First-principles data

Task: estimate the Boltzmann equation in the hybrid HSE06 result for GaNiO₃ (P1̄, no. 2) (remark: without scattering by spins).
Answer: ratio of maximum to minimum directional lattice thermal conductivity at 300 K from the Boltzmann transport equation with HSE06 1.47, lowest directional lattice thermal conductivity at 300 K from the Boltzmann transport equation with HSE06 10.70 W/m-K and directionally averaged HSE06 κL at 300 K 13.61 W/m-K